DFT results

| formula | space group | system | theory | remark | result |
|---|---|---|---|---|---|
| one Ni atom on a perfect, vacancy-free 1H-MoSe2 ML sheet (freestanding) | - | - | rev-vdW-DF2 on r2SCAN+rVV10 geometries | the same calculation in r2SCAN+rVV10 missed its lab check | binding energy (at its deepest site, against the free atom, positive if bound) 3.01 eV; energy relative to the free atom (at the transition state for passing through) -1.57 eV |
| a-Ga2O3 | - | Ga atom (neighbours O at 1.84, 1.84, 1.86 and 1.90 Å; nearest metal Ga at 3.16 Å; 4.13 Å from the defect) at an O vacancy (charge +1; the missing O was bonded to 4 Ga; nearest metals Ga at 1.7 Å, Ga at 2.1 Å, Ga at 2.2 Å, Ga at 2.3 Å and Ga at 3.3 Å) | HSE06 on r2SCAN geometries | a learned potential made the glass; this form is never the stable one in HSE06 | net s spin on the atom (in its PAW sphere) 0.005 electrons; net p spin on the atom (in its PAW sphere) 0.005 electrons; net d spin on the atom (in its PAW sphere) 0.001 electrons |
| SiO2 on the polar faces of 4H-SiC (model 4) | - | Si atom (bonded to 4 O at 1.59 to 1.63 Å; 5.5 Å into the amorphous SiO2 from the interface at the Si face (0001) of 4H-SiC) in a stack | HSE06 ΔSCF | atoms' shifts narrowly missed their lab check; one small model of the interface; the frozen core made Si's shifts 12% too large in test molecules; includes this model's interface dipole | core-level Si 2p binding-energy shift (relative to the mean line inside the 4H-SiC) 2.78 eV |
| outward diffusion of B at the ferromagnetic Co(0001) surface | - | initial state: most stable subsurface site down to 2.15 Å, final state: most stable surface site, 2.1 B atoms nm⁻² | r2SCAN+rVV10 on rescaled rev-vdW-DF2 geometries | not checked against measurements | overall barrier (without zero-point energy) 1.86 eV |
| wurtzite GaN | P63mc | Ge on Ga's site next to P on N's site, charge +1, atom: P with 1 Ge at 2.18 Å and 3 Ga at 2.22 to 2.23 Å, part of the defect | r²SCAN | - | Bader charge of P (ground state) -0.96 e |
| unsupported 6-cation-layer Hf0.5Zr0.5O2 (100) slab cleaved from the centrosymmetric orthorhombic Pbcn phase | - | indexed with a = 4.9 Å, b = 5.7 Å, c = 5.2 Å, alternating Hf/Zr layers, coverage of 2 H2O per 30 Å² surface cell on each side | PBEsol on r2SCAN+rVV10 geometries | the same calculation in r2SCAN+rVV10 missed its lab check | surface energy (mean of both faces, relative to the crystal and free H2O at 0 K) -0.11 J/m²; energy change from the bare film (per H2O taken up, negative if favorable) -1.822 eV |
| gaseous SbH | - | name: antimony monohydride | binary-encounter-Bethe (BEB) theory on Hartree-Fock orbitals with an ωB97M-V threshold | not checked against measurements | total electron-impact ionization cross section at 10 eV 0.497 Å²; total electron-impact ionization cross section at 12 eV 1.30 Å²; total electron-impact ionization cross section at 15 eV 2.53 Å²; total electron-impact ionization cross section at 20 eV 3.95 Å²; total electron-impact ionization cross section at 30 eV 5.41 Å²; total electron-impact ionization cross section at 50 eV 5.89 Å² |
| amorphous 4:1:1 indium-gallium-zinc oxide | - | In atom (bonded to 6 O at 2.08 to 2.41 Å), quenched, defect-free, sample ID 3 | r²SCAN | such values missed their lab check, which had only other elements; a learned potential made the glass | quadrupole coupling C_Q of ¹¹⁵In -128 MHz; field-gradient asymmetry η 0.49 |
| α-quartz SiO2 | P3221 | As on Si's site next to F on O's site, charge -2, atom: F with 1 Si at 1.74 Å, part of the defect | r²SCAN | - | Bader charge of F (ground state) -0.88 e |
| scission of a ring bond in cyclo[CH(O)CHCHCHCH]*, yielding CHCHCHCHCHO*, on Ru(0001) | - | - | RPBE//rev-vdW-DF2 | not checked against measurements | reaction energy (each species adsorbed separately) -0.43 eV |
| S substituting for Al at the metastable form of the coincidence interface of RuAl(110) with O-terminated α-quartz SiO2(0001) | - | 1.26 nm² of interface per solute atom, surface cell ratio 10:6, relative rotation 0°, residual SiO2 strain 1.1% / -1% | RPBE | not checked against measurements; an idealized interface, with no sites tried inside the SiO2; the partner has distorted; the clean interface may be only metastable; the host has moments that may be an artifact; the interface was relaxed in a higher electronic state; the solute relaxes over 1 Å off that site | segregation energy from a substitutional site in bulk RuAl (negative if bound) (most stable site) -1.66 eV |
| phosphorus incorporated at one Si lattice site 1.5 Å beneath the IrSi(011) surface (Si-terminated) | - | shortest axis b, longest axis c | BEEF-vdW on rescaled rev-vdW-DF2 geometries | the same calculation in rev-vdW-DF2 missed its lab check on pure metals | substitution energy (P taken from gaseous PH3 minus 3/2 H2, Si returned to solid Si) 0.08 eV; segregation energy (from the like site 4.5 Å deep, negative if this site is favored) -0.12 eV |
| barium–tantalum neutral-atom pair in isolation | - | lowest electronic state found, unrestricted calculation | scalar-relativistic r2SCAN | - | net number of unpaired spins (2.6 Å apart) 5 |
| bare TiN(100) versus amorphous Si3N4 with 4.3 NH2 and 4.3 NH per nm² | - | initial uptake of RuO4 after the inhibitor N,N-dimethylaniline (100 Pa; a layer with a one-molecule gap in each cell wherever it stays), precursor at 10 Pa | transition-state theory on rev-vdW-DF2//r2SCAN+rVV10 (no better than guessing on published processes) | this method missed its lab check on sticking probabilities; first steps on ideal surfaces, not a film's selectivity; one patch of a glass that a learned potential made; the limits are for a further step that takes 1 s or no time; the slab has a lower form; this approach missed its lab check on selectivity | lower limit of log10 of the uptake rate on TiN(100) over that on Si3N4 (350 °C) 7.8; upper limit of log10 of the uptake rate on TiN(100) over that on Si3N4 (350 °C) 10.1 |
| shorted FeCAP made of (001)-oriented Pca21 HfO2 and Ti(0001) electrodes | - | 8 cation planes thick, hcp Ti strained to fit the film, abrupt single-domain model, polarization counted from cubic fluorite, planes counted from the interface that the polarization points away from | r2SCAN+rVV10 | not checked against measurements | density of states at the Fermi level in cation plane 7 0.054 per eV per cation; density of states at the Fermi level in cation plane 8 0.26 per eV per cation |
| gas-phase reaction Al(CH3CH(CH2)CH3)2(CH2CHCH2) → Al(CH3CH(CH2)CH3)(CH2CHCH2)(CH3) + CH3CHCH2 | - | - | transition-state theory on PBE0-D3(BJ) with Lindemann falloff | the same calculation in ωB97M-V missed its lab check on main-group rates; a bond opens before this saddle, over an unknown barrier | log10 of an upper bound on the rate constant in s⁻¹ (300 °C, in 100 Pa of N2) -0.6 |
| Cu(100) surface carrying 3.9 adsorbed bromine atoms per nm², with no termination before adsorption | - | removal of one surface atom as Cu(g), A = 1.01 nm² per surface cell | RPBE//r2SCAN+rVV10 | not checked against measurements; an upper bound | removal energy (at the easiest site found, with any ligands taken from the surface) 3.22 eV |
| substitutional N on the O site in amorphous In-Zn-O (In:Zn = 2:1) | - | charge +1, as N bonded to an O, with O bonded to In at 2.20 Å, In at 2.25 Å, and N bonded to In at 2.14 Å, In at 2.42 Å, In at 2.47 Å | r²SCAN | a learned potential made the glass | O-N bond length 1.512 Å; highest harmonic wavenumber of the defect's atoms, with the host held 688 cm-1; Bader charge of that O -0.86 e; Bader charge of that N -0.81 e |
| baddeleyite (ZrO2) | - | Cr_Zr center | G₀W₀@r2SCAN + r2SCAN relaxation energies | less sure for a partly filled d or f shell; the host's gap may be too narrow; not converged with the cell's size; not checked against measurements | transition level above valence band (+2/+1) 0.92 eV |
| amorphous Si3N4, surface groups: 4.3 NH2/nm² + 4.3 NH/nm² | - | reaction Mo(CO)6 → MoC6O6(NH2)* (in which the surface's Si-N bond parts, with what it took from the surface in brackets) at a full inhibitor layer of 2,2,6,6-tetramethyl-3,5-heptanedione (enol) (bound by Hthd + NH2* → C11H19O2* + NH3; 1.7 per nm²), slab cell with a surface area of 1.16 nm² | optB88-vdW//r2SCAN+rVV10 | not checked against measurements; from a constrained structure, not a true saddle; its edge-sharing tetrahedra may be unusually reactive; one patch of a glass that a learned potential made; the slab has a lower form | transition-state energy (relative to the separated reactants) 4.13 eV; activation barrier (from the adsorbed state) 4.73 eV; shift of the transition-state energy by the inhibitor (inhibited less uninhibited surface, each at its best site) 3.23 eV |
| gaseous LaCl2(NH2) | - | - | PBE0-D3(BJ) | - | La-Cl distance (centre to ligand) 2.612 Å; La-N distance (centre to ligand) 2.211 Å; intrinsic atomic orbital charge on the central La 1.22 e; Bader charge on the central La 2.10 e |
| reactant complex of the gas-phase reaction HF + Si(OH)3(Si(OH)3) → SiH(OH)3 + SiF(OH)3 | - | singlet; second reactant: a molecular model of an oxygen vacancy, which is an Si-Si bond; surface modeled: silica | ωB97X-D3(BJ) | - | entropy at 298 K and 1 bar relative to the separated reactants -132.0 J/(mol K); H-O distance (additional bond between the two reactants) 1.58 Å; H-O Mayer bond order (additional bond between the two reactants) 0.12; total Hirshfeld charge on the first reactant's atoms -0.07 e |
| Ge | Fd-3m | perfect 60° dislocation, Burgers vector 1/2⟨110⟩, line along ⟨110⟩, glide plane (111), core structure: shuffle set, reconstructed, split or spread over 6 Å, dipole array with cores 18 Å apart | HSE06 on r2SCAN geometries | this method missed its lab check; the cell has little or no gap, so it may not be converged; an electronic state is unsure | highest filled level above the bulk valence band (with a bulk gap of 0.77 eV) 0.15 eV; lowest empty level above the bulk valence band (with a bulk gap of 0.77 eV) 0.23 eV |
| TaN | P-6m2 | randomly placed Ta vacancies, 5.9 per 100 lattice sites, or 12% of the Ta sites | LDA on PBEsol geometries | - | density of states at the Fermi level 0.21 states/(eV atom) |
| missing O atom with Se added, near the boundary of amorphous SiO2 on amorphous InGaZnO4 (model 2) | - | at a depth of 1.2 Å in amorphous InGaZnO4 from interface 1 | HSE | one site in one model; this method missed its lab check | isotropic Se-77 hyperfine coupling of the atom with the most spin (charge state +1) 232.8 MHz |
| O loss from MoO2Cl2* to give MoOCl2* and O* on the Si-terminated (112) facet of tetragonal-phase MoSi2 already carrying 8.1 Cl adatoms per nm² | - | lateral cell area: 1.24 nm² | harmonic transition-state theory on optB88-vdW//rev-vdW-DF2 | the same calculation in rev-vdW-DF2 missed its lab check on clean surfaces' barriers; the surface itself rearranges; the layer rearranges into a higher form than its reference, and a lower one may exist; it may split as it lands; the layer has a lower arrangement that the search missed; may include a further rebuilding of the surface; may be too fast, as any rise to the separated fragments isn't counted | log10 of the forward rate constant in s⁻¹ (200 °C) 9.1; log10 of the forward rate constant in s⁻¹ (300 °C) 9.8; log10 of the forward rate constant in s⁻¹ (400 °C) 10.3 |
| non-crystalline Ga-Zn oxide of metal composition Ga:Zn = 1:5 | - | O atom (bonded to 4 Zn at 1.95 to 2.02 Å) (the higher in coupling of 2 such), quenched, defect-free, sample ID 1 | r²SCAN | such values missed their lab check; a learned potential made the glass | quadrupole coupling C_Q of ¹⁷O 1.83 MHz; field-gradient asymmetry η 0.36 |
| 3C-SiC | F-43m | Zn on Si's site, neutral, 2 unpaired electrons, 1e20 defects/cm³ | PBEsol (partly with r2SCAN force constants) + T-matrix and Boltzmann transport | the same calculation in r2SCAN missed its lab check; leaves out scattering by the defect's spin or reorientation; may not be converged in the phonon mesh; rough, as its spin state depends on the k-points | lattice thermal conductivity at 300 K (with only the defect's mass change) 270 W/(m K); lattice thermal conductivity at 300 K (with only the defect's force-constant change) 203 W/(m K) |
| single indium atom supported on bare α-Al2O3(0001) | - | not reacted with the substrate | GGA-PBEsol | the same calculation in r2SCAN+rVV10 missed its lab check | binding energy against the free atom (positive if bound) 1.63 eV |
| monoclinic HfO2 | P21/c, #14 | Ru_Hf center, charge +2, spin 1, about C1 symmetry, nucleus: O with 1 Ru at 2.03 Å and 3 Hf at 2.22 to 2.35 Å, 2.03 Å from the atom with the most spin | r2SCAN on HSE06 geometries | in a test radical the isotropic part was over 25% off the all-electron value | isotropic ¹⁷O hyperfine coupling a -8.04 MHz; axial ¹⁷O hyperfine coupling b (A∥ = a + 2b) 5.12 MHz |
| wurtzite AlN with Sc on 50% of the cation sites | - | (0001) film at -3% biaxial strain, one quasi-random Al24Sc24N48 cell, uniform polarization reversal through the layered hexagonal structure | r2SCAN+rVV10 | not checked against measurements | switching barrier 249.6 meV per formula unit; energy of the reversed state relative to the start, with the dopants left in place 2.5 meV per formula unit |
| monoclinic P21/c HfO2 with 12.5% of the cation sites substituted by Ta and 3.12% left vacant for charge compensation | - | zero external stress, random alloy modelled by one Hf27Ta4O64 SQS | r2SCAN+rVV10 | not checked against measurements | Hill bulk modulus 181 GPa; Hill shear modulus 99 GPa |